We ran PBEsol ΔSCF on r²SCAN+rVV10 geometries on a surface Si atom (bonded to 3 O, and to O of the adsorbate; 1.5 Å below the adsorbate-free surface's top heavy atom) beside reacted EtCOOH (turned into C4H9O2 (with CH3 from the slab, on Si)) on amorphous SiO<sub>2</sub> with a surface Si-CH<sub>3</sub> density of 4.1 nm⁻² (surface concentration Γ = 0.69 nm⁻²) (remark: its lab check passed, but had no case like this; one small patch, and a learned potential made the glass; other products may be lower) and found that its silicon 2p3/2 ionisation energy referred to the adsorbate-free surface's vacuum level after calibration against a single measured line is 107.64 eV and its E<sub>B</sub>(Si 2p3/2) − E<sub>B</sub>(substrate Si 2p3/2) is -0.19 eV.
When the 16 O atoms (those within 4 Å of the defect) at an O vacancy holding one H (charge -1; as H on metal; the missing O was bonded to 2 Ga and 1 Zn; nearest metals Zn at 1.5 Å, Ga at 1.7 Å, Ga at 2.1 Å, In at 3.3 Å and In at 3.8 Å) in low-density amorphous InGaZnO<sub>4</sub> (5.24 g/cm³) is calculated with r2SCAN (remark: not checked against measurements; a learned potential made the glass; metals trap two of the electrons, and in HSE06 such forms are almost never as stable as charge +1; without the cell's charged background, about 0.2 eV higher per unit of positive charge), the average initial-state O 1s core-level binding energy shift relative to the same atoms in the defect-free structure is -0.20 eV.